Simulation summary

[transition-state theory on r²SCAN+rVV10] bare tungsten(110), reaction [C3H4F3S]* + MoCl5 → Cl* + [C3H4F3S]MoCl4 at a full inhibitor layer of CF3C2H4SH (bound by CF3C2H4SH → C3H4SF3* + ½ H2; 6.1 per nm²), surface cell area 1.48 nm², p = 10 Pa (remark: not checked against measurements; from a constrained structure, not a true saddle; the top may be a constrained point on the way into the layer; with estimated vibrations): log10 of the attempt frequency for reaction from the adsorbed state in s⁻¹ at 400 °C = 11.8, log10 of the forward rate constant from the adsorbed state (s⁻¹) at 400 °C = -27.2
[transition-state theory on r²SCAN+rVV10] bare ruthenium(0001), reaction [C2H3O2]* + Ru(acac)3 → acac* + [C2H3O2]Ru(acac)2* (Ru(acac)3 = tris(acetylacetonato)ruthenium) at a full inhibitor layer of acetic acid (bound by AcOH → C2H3O2* + ½ H2; 7.6 per nm²), less one molecule per cell,, surface cell area 1.57 nm², p = 10 Pa (remark: not checked against measurements; from a constrained structure, not a true saddle; its electronic state is in doubt; with estimated vibrations): log10 of the attempt frequency for reaction from the adsorbed state in s⁻¹ at 250 °C = 8.6, log10 of the forward rate constant from the adsorbed state (s⁻¹) at 250 °C = -45.0
[transition-state theory on r²SCAN+rVV10] a-HfO2 with an OH site density of 6.7 sites/nm², reaction HfCl4 → HfCl3* + Cl* at a full inhibitor layer of phenylphosphonic acid (bound by PhPO3H2 + OH* → PC6H5O3* + H* + H2O; 3.3 per nm²), less one molecule per cell,, surface cell area 1.19 nm², p = 10 Pa (remark: not checked against measurements; one patch of a glass that a learned potential made; with estimated vibrations): log10 of the attempt frequency for reaction from the adsorbed state in s⁻¹ at 250 °C = 12.2, log10 of the forward rate constant from the adsorbed state (s⁻¹) at 250 °C = 2.5
[transition-state theory on r²SCAN+rVV10] bare copper(111), reaction Ta(NtBu)(NMe2)3 → C10H26N4Ta* + H* (by C-H scission; Ta(NtBu)(NMe2)3 = (tert-butylimido)tris(dimethylamido)tantalum) at a full inhibitor layer of butanethiol (bound by BuSH → C4H9S* + ½ H2; 6.1 per nm²), surface cell area 1.48 nm², p = 10 Pa (remark: not checked against measurements; a surface atom is drawn up, over an unknown barrier; from a constrained structure, not a true saddle; with estimated vibrations): log10 of the attempt frequency for reaction from the adsorbed state in s⁻¹ at 250 °C = 11.1, log10 of the forward rate constant from the adsorbed state (s⁻¹) at 250 °C = -26.4
[transition-state theory on r²SCAN+rVV10] bare TiN(100) slab, reaction [C2H6N]* + Mo(cht)(CO)3 → [C2H6N]Mo(cht)(CO)2* + CO (Mo(cht)(CO)3 = tricarbonyl(cycloheptatriene)molybdenum) at a full inhibitor layer of bis(dimethylamino)dimethylsilane (bound by SiMe2(NMe2)2 → SiC4H12N* + C2H6N*; 1.1 per nm²), surface cell area 1.78 nm², p = 10 Pa (remark: not checked against measurements; a spectator ligand has slipped on or left its metal; from a constrained structure, not a true saddle; the true top may be higher; with estimated vibrations): log10 of the attempt frequency for reaction from the adsorbed state in s⁻¹ at 250 °C = 13.1
[transition-state theory on r²SCAN+rVV10] amorphous SiO2 with 4.1 OH per nm², reaction O-[C3H9Si]* + TiI4 → O-TiI3* + [C3H9Si]I at a full inhibitor layer of (dimethylamino)trimethylsilane (bound by SiMe3(NMe2) + H* → SiC3H9* + C2H7N; 2.8 per nm²), less one molecule per cell,, 1.45 nm² cell, gas at 10 Pa (remark: not checked against measurements; one patch of a glass that a learned potential made; the slab has a lower form; with estimated vibrations): log10 of the attempt frequency for reaction from the adsorbed state in s⁻¹ at 400 °C = 12.9, log10 of the forward rate constant from the adsorbed state (s⁻¹) at 400 °C = -2.8